First-principles data

Calculations on BiRhRuO$_6$ (Cc) with r2SCAN+rVV10 yield a volume of 11.5 Å^3/atom.
Calculations on Ta2VO6 (P42/mnm) with r2SCAN+U yield a calculated band gap of 0.85 eV.
With r2SCAN+U, we obtain for TlFeO₂ (thallium iron oxide) (P2₁, no. 4) a formation enthalpy of -1.30 eV atom⁻¹.
With HSE06+D3, we obtain for Ag$_3$CuTeSe (I2$_1$3) (remark: with spin-orbit coupling) a signed distance to the hull of all other phases (positive above) of 51 meV/atom.